{"formula": "CaMg2Al2N4", "sg": "Cm, no. 8", "case": "neutral Al vacancy defect (site 2 of 2), 27-atom supercell", "xc": "mTASK", "net spin magnetic moment per cell [μB]": 3, "largest local spin magnetic moment μ_spin [μB]": 0.579}
{"formula": "chromium(III) nitride", "sg": "I4/mmm, no. 139", "case": "Mn substituting for Cr, site fraction 1/16", "xc": "HSE06", "net spin magnetic moment per cell [μB]": 1, "largest local spin magnetic moment μ_spin [μB]": 3.682}
{"formula": "TiZnIn2", "sg": "P4/mmm, no. 123", "case": "Mn substituting for Ti, with 12.5% manganese", "xc": "HSE06", "remark": "doubtful", "net spin magnetic moment per cell [μB]": 4.644}
{"formula": "orthorhombic copper metagermanate", "case": "Zn substituting for Ge, site fraction 1/8", "xc": "LDA", "remark": "not the ground state; doubtful: the moment doesn't fit the electron count, so bands are partly filled on this k-mesh", "net spin magnetic moment per cell [μB]": 3.728, "largest local spin magnetic moment μ_spin [μB]": 0.594}
{"formula": "AlBr4", "sg": "P-1", "case": "neutral Li interstitial, 30-atom cell", "xc": "PBEsol", "net spin magnetic moment per cell [μB]": 1, "largest local spin magnetic moment μ_spin [μB]": 0.479}
{"formula": "orthorhombic MgSiN2", "sg": "Pna21", "case": "Se substituting for N (site 2 of 2), 12.5% Se", "xc": "LDA", "net spin magnetic moment per cell [μB]": 0.955, "largest local spin magnetic moment μ_spin [μB]": 0.073}
{"formula": "CuZrBr6", "sg": "C2", "case": "neutral Zr vacancy, 32-atom cell", "xc": "BEEF-vdW", "net spin magnetic moment per cell [μB]": 1.994, "largest local spin magnetic moment μ_spin [μB]": 0.391}
{"formula": "Zn2In2S5", "sg": "R3m, no. 160", "case": "Ag substituting for Zn (site 1 of 2), site fraction 1/8", "xc": "LDA", "remark": "doubtful", "net spin magnetic moment per cell [μB]": 0.000, "largest local spin magnetic moment μ_spin [μB]": 0.000}
{"formula": "germylpotassium", "sg": "Pm, no. 6", "case": "Sb substituting for Ge, site fraction 1/6", "xc": "r2SCAN", "net spin magnetic moment per cell [μB]": 1, "largest local spin magnetic moment μ_spin [μB]": 0.109}
{"formula": "Sr5Ca", "sg": "Pmmn", "case": "Zr substituting for Ca, 1 in 4", "xc": "PBEsol", "remark": "doubtful", "net spin magnetic moment per cell [μB]": 7.945}
{"formula": "CsPbBiCl6", "sg": "P312, no. 149", "case": "neutral native Cl interstitial, 27-atom supercell", "xc": "r2SCAN", "net spin magnetic moment per cell [μB]": 1, "largest local spin magnetic moment μ_spin [μB]": 0.197}
{"formula": "EuMoO4", "sg": "C2/c", "case": "F substituting for O, 1 in 16", "xc": "PBEsol", "net spin magnetic moment per cell [μB]": 29, "largest local spin magnetic moment μ_spin [μB]": 6.498}